| formula | space group | theory | remark | excess enthalpy over a mechanical mixture of C2/m PdSiS3 and C2/m PtSiS3 [meV/atom] |
|---|---|---|---|---|
| PdPtSi2S6 | Cm | rev-vdW-DF2 | doubtful: the cell and its end members may not have kept one structure | -0.735 |